Calculated properties

At the rev-vdW-DF2//r2SCAN+rVV10 level, the reaction H2S(g) → S(surface) + H2(g) on iridium (100) surface, bare before adsorption, with 3.4 × 10¹⁴ S atoms/cm² adsorbed (1.18 nm² cell) (remark: r2SCAN+rVV10 missed its lab check) shows an average ΔE of reaction over the coverage range from zero to the present coverage of -2.79 eV.